Calculated properties

rev-vdW-DF2//r²SCAN+rVV10 predicts that the reaction N2H4(g) → NH2* + NH2* (dissociative adsorption; NH2 goes to the Ga atom and NH2 to the N atom) at two top atoms that face each other across a trough (bare Ga and bare N) on clean GaN (101̄0) facet (1.32 nm² cell) (remark: not checked against measurements) has an E_ads before reaction (negative = bound) of -2.01 eV and a reaction energy relative to the separated reactants of -1.56 eV.
RPBE//r²SCAN+rVV10 gives the reaction Ga(C2H5)3(g) → Ga(C2H5)2* + C2H5* (dissociative adsorption; Ga(C2H5)2 goes to the P atom and C2H5 to the In atom) at two top atoms that face each other across a trough (bare In and bare P) on clean InP (110) facet (1.47 nm² cell) (remark: not checked against measurements) an E_ads before reaction (negative = bound) of 0.10 eV and a reaction energy relative to the separated reactants of 0.14 eV.
RPBE//r²SCAN+rVV10 gives the etch step O2(g) → 2 O (each on 2 C) (O2 breaking its O-O bond) on free sheet of graphene (1.30 nm² cell) (remark: not checked against measurements) an E_ads before reaction (negative = bound) of 0.07 eV and a reaction energy from the separated reactants to the product of 2.29 eV.
RPBE//r²SCAN+rVV10 gives the etch step (*Ge)GeBr3 + Br(g) → *Ge• + GeBr4(g) (Br• breaking the last Ge-Ge back bond; once the site has reacted with 2 HBr) on Ge(111):H with one H per top Ge (1.25 nm² cell) (remark: not checked against measurements; without the halogen atom's spin-orbit coupling) an E_ads before reaction (negative = bound) of -0.22 eV and a reaction energy at infinite separation of both reactants and products of -2.33 eV.
HSE06-D3(BJ)//r²SCAN+rVV10 predicts that the reaction In-O-H* + ZrCl4 → In-O-ZrCl3* + HCl (next cycle's ligand exchange; following O-H* + InMe3 → O-InMe2* + CH4 and then O-InMe2* + H2O → O-InMe(OH)* + CH4 and then O-InMe(OH)* + H2O → O-In(OH)2* + CH4; the grafted In is bonded to one O and one OH of the surface) on α-cristobalite SiO₂(101) surface with 4.9 single silanol groups/nm² (1.63 nm² cell) (remark: not checked against measurements; the starting surface has a lower form) has an adsorption energy E_ads of the reactant (negative = exothermic) of -2.07 eV, an energy of reaction ΔEr (reactants and products both separated) of -0.59 eV, a reaction energy ΔE at the best site sampled, with reactants and products at infinite separation of -0.80 eV, a reaction energy from isolated reactants to adsorbed products (before desorption) of -0.90 eV and a desorption energy of the gaseous byproduct of 0.30 eV.
rev-vdW-DF2//r²SCAN+rVV10 gives the reaction O-ZnCl* + H2O → O-Zn(OH)* + HCl (co-reactant's ligand exchange; following O-H* + ZnCl2 → O-ZnCl* + HCl; the grafted Zn is bonded to one O and one OH of the surface) on hydroxylated bixbyite In₂O₃(111), OH_br density = 3.4 nm⁻² (br = bridging) (1.78 nm² cell) (remark: not checked against measurements) an E_ads before reaction (negative = bound) of -1.19 eV, an E_rxn (separated products vs. separated reactants) of 1.10 eV and an overall reaction energy at the best site found, separated reactants to separated products of 0.96 eV.
HSE06-D3(BJ)//r²SCAN+rVV10 predicts that the reaction Si-H* + Zr(NMe2)4 → Si-NMe2* + ZrH(NMe2)3 (ligand's swap with surface hydrogen) on dimerized silicon (100)-(2×1) with one Si–H bond per dimer atom (1.18 nm² cell) (remark: not checked against measurements) has an adsorption energy E_ads of the reactant (negative = exothermic) of -0.82 eV, an energy of reaction ΔEr (reactants and products both separated) of 0.36 eV, a reaction energy from isolated reactants to adsorbed products (before desorption) of -0.80 eV and a desorption energy of the gaseous byproduct of 1.17 eV.
ωB97M-V//r²SCAN+rVV10 predicts that the ligand transfer F* + Si(CH3)3(NMe2) → NMe2* + SiF(CH3)3, which hands NMe2 to a top Al atom (originally bonded to 4 F and 2 O) on amorphous AlOF (1.39 nm² cell) (remark: not checked against measurements; one site of one small amorphous model; the starting site has a lower form) has an E_ads before reaction (negative = bound) of -0.75 eV, a reaction energy at infinite separation of both reactants and products of -0.40 eV, a reaction energy from the separated reactants to the adsorbed products, before desorption of -1.58 eV and a desorption energy of the product molecule of 1.19 eV.
rev-vdW-DF2//r²SCAN+rVV10 predicts that the etch step CH3Cl(g) → CH3 (on 1 O) + Cl (on 3 Y) (CH3Cl breaking its C-Cl bond) on clean bixbyite Y₂O₃(111) surface (1.94 nm² cell) (remark: not checked against measurements) has an adsorption energy E_ads before reaction (negative = exothermic) of -0.83 eV and a reaction energy from separated reactants to product of -2.94 eV.
rev-vdW-DF2//r²SCAN+rVV10 predicts that the reaction O-H* + AlEt3 → O-AlEt2* + C2H6 (first ligand exchange) on hydroxylated monoclinic HfO2(001), with 7.6 bridging OH per nm² (1.06 nm² cell) (remark: not checked against measurements) has an adsorption energy E_ads of the reactant (negative = exothermic) of -1.65 eV, an energy of reaction ΔEr (reactants and products both separated) of -2.23 eV, a reaction energy ΔE at the best site sampled, with reactants and products at infinite separation of -3.18 eV, a reaction energy from isolated reactants to adsorbed products (before desorption) of -2.45 eV and a desorption energy of the gaseous byproduct of 0.22 eV.
RPBE//r²SCAN+rVV10 predicts that the etch step (*N)(*O)2SiF + HF(g) → (*O)2SiF2 + *NH (HF breaking the Si-N back bond) on amorphous Si₂N₂O with surface concentrations [NH₂] = 1.7 nm⁻², [OH] = 3.4 nm⁻² and [NH] = 3.4 nm⁻² (at the Si that starts bonded to F at 1.59, O at 1.62, O at 1.62 and N at 1.70 Å, whose 1.70 Å bond breaks, 1.18 nm² cell) (remark: not checked against measurements; one patch of a glass that a learned potential made; one site of one small amorphous model; the surface is metastable, as it has a lower form) has an adsorption energy E_ads before reaction (negative = exothermic) of -0.48 eV.
HSE06-D3(BJ)//r²SCAN+rVV10 predicts that the reaction H2S → SH* + H* (dissociative adsorption) on rutile TiO₂(110), clean surface (1.15 nm² cell) (remark: not checked against measurements; sensitive to the slab's thickness) has an E_ads before reaction (negative = bound) of -0.90 eV and a reaction energy relative to the separated reactants of -1.15 eV.